compound & symmetry & system & functional & result \\
\hline
ReSTe & F-43m & -1.5% uniaxial deformation along [110] & r2SCAN & ρ_calc 8.895 g/cc; average nearest-neighbor distance 2.490 Å; d_min(Re–first shell) 2.330 Å; first-shell Re bond distance (max.) 2.333 Å; average strain perpendicular to the loading direction 0.361 % \\
TiPtGe & P4/nmm & (001) plane strained biaxially by +1.5% & r2SCAN & volume per atom 18.8 Å³ per atom \\